Calculated properties

Ta4Te7S (Pm) by r²SCAN+D3(BJ) → lattice constant a 6.302 Å, lattice constant b 3.637 Å, lattice constant c 13.73 Å, density 8.809 g/cm³, mean distance to the nearest neighbour 2.697 Å, β of the conventional cell 99.08 °